Computed values

r2SCAN gives TiRh5Zn2 in I4/mmm a length of lattice vector a of 3.949 Å, a unit-cell parameter c of 14.03 Å, a mass per unit volume of 10.52 g cm⁻³, a mean nearest-neighbor separation of 2.623 Å and a smallest interatomic separation of 2.608 Å. r2SCAN gives beta-OsP$_{4}$ a length of lattice vector a of 4.731 Å, a b-axis length of 7.174 Å, a unit-cell parameter c of 7.563 Å, a mass per unit volume of 6.670 g cm⁻³, a mean nearest-neighbor separation of 2.208 Å and an average bond length from Os to its 6 closest atoms of 2.380 Å. Experiment gives it a density of 6.73 g/cm³ (h (triclinic), 298 K, X-ray density). r2SCAN gives TiSi$_{2}$C$_{3}$ in P3m1, #156 a length of lattice vector a of 3.146 Å and a unit-cell parameter c of 7.868 Å. r2SCAN gives $\mathrm{Bi_{Pt}}$ in Ca$_{7}$CuPt$_{2}$O$_{12}$ in C2, #5 (substituted fraction x = 1/4) a length of lattice vector a of 9.197 Å, a b-axis length of 9.511 Å, a unit-cell parameter c of 6.516 Å, an average distance from the dopant site to its 6 nearest neighbors of 2.107 Å and a per-atom volume change ΔV/V$_{0}$ of 3.179 %. r2SCAN gives $\mathrm{Cu_{Cd}}$ in MgCd$_{3}$Te$_{4}$ in P$\bar{4}$3m, #215 (substituted fraction x = 1/12) a length of lattice vector a of 6.489 Å, an average distance from the dopant site to its 4 nearest neighbors of 2.603 Å and a per-atom volume change ΔV/V$_{0}$ of -2.049 %. r2SCAN gives $\mathrm{O_{N}}$ (site 1 of 4) in Hf$_{2}$Ti$_{5}$N$_{7}$ in R$\bar{3}$m, #166 (with 3.57% oxygen) a length of lattice vector a of 3.057 Å, a unit-cell parameter c of 52.45 Å, an average distance from the dopant site to its 6 nearest neighbors of 2.288 Å and a per-atom volume change ΔV/V$_{0}$ of -0.011 %. r2SCAN predicts that Sc2CuSi3 in Fmmm has a length of lattice vector a of 7.463 Å, a b-axis length of 7.808 Å and a unit-cell parameter c of 13.53 Å. r2SCAN predicts that $\mathrm{Sr_{La}}$ (site 1 of 2) in MgLa$_{3}$In$_{12}$ in P4/mmm, #123 (substituted fraction x = 1/6) has a length of lattice vector a of 4.776 Å, a unit-cell parameter c of 18.55 Å, an average distance from the dopant site to its 12 nearest neighbors of 3.394 Å and a per-atom volume change ΔV/V$_{0}$ of 0.345 %. r2SCAN predicts that $\mathrm{Ag_{Pt}}$ in Sr$_{2}$PtH$_{4}$ in I4/mmm, #139 (substituted fraction x = 1/5) has a length of lattice vector a of 3.840 Å, a unit-cell parameter c of 14.19 Å, an average distance from the dopant site to its 2 nearest neighbors of 1.674 Å and a per-atom volume change ΔV/V$_{0}$ of 1.809 %. HSE06 gives $\mathrm{Co_{Mg}}$ in MgGeO$_{3}$ ilmenite (with 12.5% cobalt) a length of lattice vector a of 4.938 Å, a unit-cell parameter c of 13.77 Å, an average distance from the dopant site to its 6 nearest neighbors of 2.121 Å and a per-atom volume change ΔV/V$_{0}$ of 0.223 %. r2SCAN gives AgIn in P6/mmm, #191 a length of lattice vector a of 5.739 Å and a unit-cell parameter c of 4.797 Å. r2SCAN gives Pt substituting for Ir in K2NaIrH6 in Fm-3m (1 in 4) a length of lattice vector a of 8.066 Å, an average distance from the dopant site to its 6 nearest neighbors of 1.667 Å and a per-atom volume change ΔV/V$_{0}$ of 1.714 %. r2SCAN gives $\mathrm{Zn_{Cd}}$ in Ba$_{2}$CdH$_{6}$ in I4/mmm, #139 (substituted fraction x = 1/5) a length of lattice vector a of 4.282 Å, a unit-cell parameter c of 14.65 Å and a per-atom volume change ΔV/V$_{0}$ of 0.418 %. r2SCAN gives Ca$_{2}$MnGaO$_{5}$ in Cm, #8 a length of lattice vector a of 7.685 Å, a b-axis length of 14.88 Å and a unit-cell parameter c of 5.314 Å. PBEsol gives MgHf$_{2}$Ga$_{9}$ in P4/mmm, #123 a length of lattice vector a of 4.061 Å and a unit-cell parameter c of 12.26 Å. r2SCAN predicts that Ag$_{2}$In$_{9}$Pb in Cm, #8 (dopants on nearby sites) has a length of lattice vector a of 10.06 Å, a b-axis length of 10.21 Å, a unit-cell parameter c of 11.88 Å and a shortest Pb···Pb pair distance d$_{min}$ of 3.194 Å. r2SCAN gives $\mathrm{Cd_{Ti}}$ (site 1 of 2) in La$_{2}$Ti$_{2}$SiO$_{9}$ in C2/m, #12 (substituted fraction x = 1/4) a length of lattice vector a of 17.09 Å, a b-axis length of 5.844 Å, a unit-cell parameter c of 7.715 Å, an average distance from the dopant site to its 6 nearest neighbors of 2.134 Å and a per-atom volume change ΔV/V$_{0}$ of 2.626 %. r2SCAN predicts that ScIr$_{2}$In in Fm$\bar{3}$m, #225 has a length of lattice vector a of 6.416 Å. r2SCAN gives $\mathrm{O_{N}}$ (site 7 of 8) in InGa$_{7}$N$_{8}$ in Pm, #6 (substituted fraction x = 1/16) a length of lattice vector a of 5.618 Å, a b-axis length of 3.235 Å, a unit-cell parameter c of 10.58 Å, an average distance from the dopant site to its 4 nearest neighbors of 2.038 Å and a per-atom volume change ΔV/V$_{0}$ of 1.251 %. r2SCAN gives $\mathrm{Pb_{Ba}}$ in BaHgSnS$_{4}$ in Ama2, #40 (substituted fraction x = 1/4) (remark: doubtful: the cells may differ in a second way, such as a distortion that only some of them made, so their differences needn't come from the stated change) a length of lattice vector a of 10.91 Å, a b-axis length of 10.79 Å, a unit-cell parameter c of 6.654 Å and an average distance from the dopant site to its 8 nearest neighbors of 3.198 Å. r2SCAN predicts that $\mathrm{Ti_{Mo}}$ (12-fold site) in Mo$_{3}$Al$_{8}$ in C2/m, #12 (substituted fraction x = 1/9) has a length of lattice vector a of 9.205 Å, a b-axis length of 3.654 Å, a unit-cell parameter c of 9.987 Å, an average distance from the dopant site to its 12 nearest neighbors of 2.769 Å and a per-atom volume change ΔV/V$_{0}$ of 0.400 %. r2SCAN gives MgRh$_{3}$In$_{2}$ in P4/mmm, #123 a length of lattice vector a of 3.180 Å and a unit-cell parameter c of 9.451 Å. HSE06 predicts that ScVO$_{4}$ in C2/c, #15 has a length of lattice vector a of 4.837 Å and a unit-cell parameter c of 10.64 Å. r2SCAN predicts that $\mathrm{Li_{Zn}}$ (site 1 of 3) in MgLa$_{2}$Zn$_{4}$Si$_{3}$ in C222, #21 (substituted fraction x = 1/12) has a length of lattice vector a of 5.996 Å, a b-axis length of 6.004 Å, a unit-cell parameter c of 10.69 Å, an average distance from the dopant site to its 4 nearest neighbors of 2.564 Å and a per-atom volume change ΔV/V$_{0}$ of 0.141 %. r2SCAN gives Sr$_{2}$ZnAsBi in Cmc2$_{1}$, #36 a length of lattice vector a of 4.476 Å, a b-axis length of 18.76 Å and a unit-cell parameter c of 7.406 Å. r2SCAN gives AuCu$_{4}$Zn$_{4}$ in I4/mmm, #139 a length of lattice vector a of 7.920 Å and a unit-cell parameter c of 3.762 Å. PBEsol predicts that S substituting for Se (site 2 of 2) in Tl2Se3 in P-1 (1 in 18) has a length of lattice vector a of 6.265 Å, a b-axis length of 6.845 Å, a unit-cell parameter c of 7.377 Å, an average distance from the dopant site to its 2 nearest neighbors of 2.316 Å and a per-atom volume change ΔV/V$_{0}$ of -0.045 %. r2SCAN gives MgCdSi2P4 in I-4 a length of lattice vector a of 5.699 Å and a unit-cell parameter c of 10.34 Å. r2SCAN gives vanadium at the Ta position in TiTaCo$_{2}$Al$_{4}$ in P4mm, #99 (substituted fraction x = 1/4) a length of lattice vector a of 3.822 Å, a unit-cell parameter c of 7.787 Å, an average distance from the dopant site to its 12 nearest neighbors of 2.690 Å and a per-atom volume change ΔV/V$_{0}$ of -1.167 %. r2SCAN gives $\mathrm{Se_{As}}$ in InGa$_{5}$P$_{4}$As$_{2}$ in C222, #21 (substituted fraction x = 1/4) a length of lattice vector a of 5.640 Å, a b-axis length of 16.80 Å, a unit-cell parameter c of 5.628 Å, an average distance from the dopant site to its 4 nearest neighbors of 2.553 Å and a per-atom volume change ΔV/V$_{0}$ of 1.331 %. r2SCAN+D3(BJ) gives $\mathrm{Be_{B}}$ (site 3 of 5) in Ga$_{3}$B$_{5}$N$_{7}$As in R3m, #160 (with 20% beryllium) a length of lattice vector a of 2.781 Å, a unit-cell parameter c of 62.76 Å, an average distance from the dopant site to its 4 nearest neighbors of 1.755 Å and a per-atom volume change ΔV/V$_{0}$ of -1.412 %. PBEsol predicts that CeTi$_{2}$O$_{6}$ in P$\bar{3}$1m, #162 has a length of lattice vector a of 5.070 Å and a unit-cell parameter c of 4.840 Å.